Formula  Space group  Functional  Result
intermetallic Fe₃Ir  P4/mmm  PET-OMat-S (machine-learned potential)  V/N 12.8 Å^3/atom
palladium antimonide (PdSb)  Cmcm  r2SCAN meta-GGA  reflectance at 589 nm 73.53 %; n at 589 nm 1.679; extinction coefficient k at 589 nm 4.265; n at 193 nm 1.330; extinction coefficient k at 193 nm 2.019